First-principles data

Crystal, Case, Theory, Remark, "O 1s binding energy shift without final-state effects, relative to the O average in the defect-free film [eV]", Defect-induced initial-state shift in the O 1s binding energy of the same atom [eV]
a-InGaZnO4 (cooling rate 270 K/ps), "O atom (bonded to 2 In and 2 Zn; 3.16 Å from the defect) at an O vacancy holding one H (charge +1; as H on metal; the missing O was bonded to 1 In, 1 Ga and 1 Zn; nearest metals Ga at 2.0 Å, In at 2.1 Å, Zn at 2.7 Å, In at 3.1 Å and Ga at 3.4 Å)", r2SCAN meta-GGA, "not checked against measurements; a learned potential made the glass; without the cell's charged background, about 0.2 eV higher per unit of positive charge; with the core hole its sign may differ", 0.36, 0.31